CoFe7 in Fm-3m by EAM (force field) -> V/N 11.7 Å³ per atom
GeSc2S2Te2 in Imm2, no. 44, +0.75% uniaxial strain along [010] by r2SCAN -> E(ε) − E(0) 0.578 meV/atom, uniaxial stress σ (positive in tension) 0.966 GPa
Li6PO5Br in F-43m, +1.5% biaxial strain in the (001) plane by HSE06 -> average electron effective mass 0.54 m_0
ScF3 (scandium(III) fluoride) in Pm-3m, no. 221, -1% uniaxial strain along [110] by LDA -> calculated E_g^dir 6.902 eV